Simulation summary

According to r2SCAN with HSE06 band edges, Cu on Ga's site in Ga7AlAs8 [F-43m] (an ordered alloy, on the 4a site with 4 As neighbours at a mean 2.46 Å, with the pure elements as reservoirs) (remark: not checked against measurements) has a formation energy with Fermi level in mid gap of 1.67 eV and a most stable charge with Fermi level in mid gap of -2 e. According to r2SCAN with HSE06 band edges, a Li(Ti) center in tetragonal perovskite barium titanium oxide (μi = μi(pure element) for every species) (remark: the perfect host is probably unstable at 0 K; not checked against measurements) has a formation energy with Fermi level in mid gap of 6.42 eV and a most stable charge with Fermi level in mid gap of -3 e. At the rev-vdW-DF2 with HSE06 band edges level, a Co(i) center in monoclinic arsenic(III) selenide [P21/c] (μi = μi(pure element) for every species) (remark: a lower state may be missing; not checked against measurements) shows a formation energy with Fermi level in mid gap of 0.73 eV and a most stable charge with Fermi level in mid gap of 1 e. At the rev-vdW-DF2 with HSE06 band edges level, a Li(Zn) center in sphalerite (zinc(II) sulfide) (μi = μi(pure element) for every species) (remark: not checked against measurements) shows a formation energy with Fermi level in mid gap of -0.53 eV and a most stable charge with Fermi level in mid gap of -1 e. According to rev-vdW-DF2 with HSE06 band edges, an Ar(i) center in tetragonal Al2SbAs [P-4m2] (ordered alloy, chemical potentials referenced to the elemental phases) (remark: a lower state may be missing; not checked against measurements) has a formation energy with Fermi level in mid gap of 3.44 eV and a most stable charge with Fermi level in mid gap of 0.00 e. At the rev-vdW-DF2 with HSE06 band edges level, O on P's site in InAlP2 [P-4m2] (with the pure elements as reservoirs) (remark: not checked against measurements) shows a formation energy with Fermi level in mid gap of -1.97 eV and a most stable charge with Fermi level in mid gap of -1 e. At the r2SCAN with HSE06 band edges level, a Bi(Ti) center in tetragonal lead titanium oxide (μi = μi(pure element) for every species) (remark: not converged with the cell's size; not checked against measurements) shows a formation energy with Fermi level in mid gap of 7.41 eV and a most stable charge with Fermi level in mid gap of -1 e. At the HSE06 level, a P(Se) center in cubic MgZn7Se8 [F-43m] (ordered alloy, 16e site, 3 Zn + 1 Mg neighbours at a mean 2.47 Å, pure elements as reservoirs) (remark: a lower state may be missing; not checked against measurements) shows a formation energy with Fermi level in mid gap of 2.02 eV, a most stable charge with Fermi level in mid gap of -1 e, a formation energy with Fermi level at valence band top (charge +1) of 2.39 eV, a formation energy with Fermi level at valence band top (charge 0) of 2.58 eV and a formation energy with Fermi level at valence band top (charge -1) of 3.27 eV.